DFT results

B3LYP-D4/C-PCM with no outer waters predicts that the [Al(C3H5O3)(H2O)4]2+ cation in aqueous media (octahedral, singlet, ligand bound by 1 alcohol OH and 1 carboxyl O, protonated at coordinated alcohol O; ligand, in any protonation state: L-lactate) has an Al–O_carboxyl bond distance of 1.840 Å, a bond length from Al to the ligand's alcohol OH of 1.904 Å, a minimum Al–O(H2O) bond distance of 1.895 Å and a length of the longest aluminum–water bond of 1.934 Å.

harmonic transition-state theory on rev-vdW-DF2 gives the reaction MoO2F2* → MoO2F* + F* on Mo(110) (remark: this method missed its lab check on barriers; the saddle has no imaginary mode on a rigid slab; it probably has a faster way to split) a log10 kf(200 °C) in s⁻¹ of 8.3, a log10 kf(300 °C) in s⁻¹ of 9.2, a log10 kf(400 °C) in s⁻¹ of 9.7, a log₁₀(k_−1/s⁻¹), reverse step, per site with θ = 1 for each reacting adsorbate, T = 300 °C of 6.1 and a log10 of the reactive uptake coefficient per gas-surface collision at T = 300 °C of 0.0.

r2SCAN+rVV10 gives KTaO3 in its perovskite form ((001)-oriented film under +2% biaxial strain, Amm2 phase, pseudocubic axes with a ≤ b) (remark: not checked against measurements) an average polar shift of Ta in the a direction of 0.101 Å, an average Ta polar off-centering along b of 0.101 Å and an average c-axis polar displacement of tantalum atoms of 0.000 Å.

HSE06 hybrid DFT predicts that diffusion of interstitial Li in 4H-SiC (path: the lowest for long-range travel within one plane, charge +1) (remark: not checked against measurements) has a migration energy barrier of 2.01 eV.

HSE06-D3(BJ)//r2SCAN+rVV10 gives the etch step *Zn + *OH + HF(g) → *Zn-F + H2O(g) (HF turning OH into H2O, with its F going to Zn; once the site has reacted with 1 HF) on clean a-InGaZnO4 (cell area 1.16 nm²) (remark: not checked against measurements; a barrierless path may exist; one patch of a glass that a learned potential made; the saddle may be that of another motion) an Ea (relative to an intermediate) of 0.27 eV and an apparent activation barrier relative to the separated reactants of 0.04 eV.

harmonic transition-state theory on RPBE//rev-vdW-DF2 predicts that the reaction Ir(acac)3* + O* → Ir(CH3C(O)CC(CH3)O)(acac)2* + OH* on Ir(211) (acac: acetylacetonate) has a log10 of the forward rate constant in s⁻¹ at 200 °C, per site at unit coverages of 1.7, a log10 of the forward rate constant in s⁻¹ at 300 °C, per site at unit coverages of 3.7, a log10 of the forward rate constant in s⁻¹ at 400 °C, per site at unit coverages of 5.1 and a log₁₀(k_−1/s⁻¹), reverse step, per site with θ = 1 for each reacting adsorbate, T = 300 °C of 2.3.

HSE06 (relaxed in HSE06) gives fluorine incorporated in place of oxygen in an amorphous oxide of In, Ga and Zn in the atomic ratio 3:2:1 (O position, pre-defect bond distances (Å): 1.91 (Ga), 2.17 (In), 2.21 (In), 2.24 (Zn)) (remark: a learned potential made the glass; not checked against measurements; one site in one model) an Ec − ε(−/+) of -0.94 eV.

PBEsol on HSE06 geometries gives the complex formed by H in an interstitial position and H in an interstitial position (H_i–H_i) in monoclinic ZrO2 (space group P2_1/c) (charge -1, spin 1/2, about C1 symmetry, nucleus: Zr with 7 O at 2.04 to 2.31 Å, 4.01 Å from the atom with the most spin) (remark: hardly checked against measurements for such a metal; this charge is never the stable one; much of the isotropic part may be the PAW potential's error; the isotropic part is numerically unsure by about 3 MHz; the orbital term is left out, and may be large; the isotropic part lacks core polarization) an a_iso(⁹¹Zr) of 5.13 MHz.